| Formula | Space group | System | Functional | Bader charge of the Ce atom (defect charge -1) [e] | Bader charge of the Ce atom (defect charge -2) [e] |
|---|---|---|---|---|---|
| molybdenite (MoS2) | P63/mmc, No. 194 | Ce_Mo | r²SCAN+rVV10 | 1.62 | 1.59 |